{"formula": "amorphous SiO2 with 4.1 OH/nm²", "case": "MoO2Cl2 adsorbed on a full inhibitor layer of phenylphosphonic acid (bound by PhPO3H2 + OH* → PC6H6O3* + H2O; 3.4 per nm²), less one molecule per cell,, surface cell area 1.45 nm², p = 10 Pa", "xc": "transition-state theory on ωB97M-V//r2SCAN+rVV10", "remark": "not checked against measurements; one patch of a glass that a learned potential made; the slab has a lower form; with estimated vibrations", "log10 of the equilibrium fractional coverage of the molecular (non-dissociated) precursor state at 400 °C, ignoring its reactions": -3.0}
{"formula": "TiN(111), with a full layer of O in the places of the next N, and H on one O in three, carrying the product of O-H* + Mo(NMe2)4 → O-Mo(NMe2)3* + HNMe2", "case": "H2 adsorbed, surface cell area 0.93 nm², p = 10 Pa", "xc": "transition-state theory on rev-vdW-DF2//r2SCAN+rVV10", "remark": "not checked against measurements; the precursor's own reaction is doubtful", "log10 of the equilibrium fractional coverage of the molecular (non-dissociated) precursor state at 250 °C, ignoring its reactions": -7.6}
{"formula": "amorphous HfO2 with 6.7 OH/nm²", "case": "HfCl4 adsorbed on a full inhibitor layer of p-toluidine (bound by toluidine + OH* → C7H8N* + H2O; 4.2 per nm²), surface cell area 1.19 nm², p = 10 Pa", "xc": "transition-state theory on optB88-vdW//r2SCAN+rVV10", "remark": "not checked against measurements; one patch of a glass that a learned potential made; with estimated vibrations", "log10 of the equilibrium fractional coverage of the molecular (non-dissociated) precursor state at 250 °C, ignoring its reactions": -8.3}
{"formula": "W(110), with half a layer of O in threefold hollows (2×1)", "case": "bis(ethylcyclopentadienyl)ruthenium adsorbed on a full inhibitor layer of (dimethylamino)trimethylsilane (bound by SiMe3(NMe2) → SiC3H9* + C2H6N*; 1.2 per nm²), 1.70 nm² cell, gas at 10 Pa", "xc": "transition-state theory on optB88-vdW//r2SCAN+rVV10", "remark": "not checked against measurements; with estimated vibrations", "log10 of the equilibrium fractional coverage of the molecular (non-dissociated) precursor state at 250 °C, ignoring its reactions": -2.6}